Calculated properties

We ran r²SCAN on scandium telluride (Sc$_3$Te) (Pnma) and found that its slowest magnon speed is 22 km/s.